Simulation summary

ωB97M-V without VV10//ωB97X-D3(BJ) run on gaseous SeCl(NCO), name: chloro(isocyanato)selenium finished: dipole moment = 1.85 D